DFT results

gas-phase dissociative electron attachment e⁻ + PMe2(SMe) → PMe(SMe) + CH3⁻; B2GP-PLYP-D3(BJ)//ωB97X-D3(BJ) (remark: not checked against measurements); minimum energy thermochemically required for the reaction at 0 K 2.84 eV
the gas-phase dissociative electron attachment e⁻ + ZrCl2(OH)2 → ZrCl2(OH)⁻ + OH; r²SCAN-D4//ωB97X-D3(BJ) (remark: not checked against measurements); minimum energy thermochemically required for the reaction at 0 K 4.47 eV
electron-induced heterolytic cleavage SiOI2 → SiOI⁺ + I⁻ in the gas phase; B2GP-PLYP-D3(BJ)//ωB97X-D3(BJ) (remark: not checked against measurements); minimum energy thermochemically required for the reaction at 0 K 8.42 eV
electron-induced heterolytic cleavage TiOCl → TiCl⁺ + O⁻ in the gas phase; PBE0-D3(BJ)//ωB97X-D3(BJ) (remark: not checked against measurements); minimum energy thermochemically required for the reaction at 0 K 12.43 eV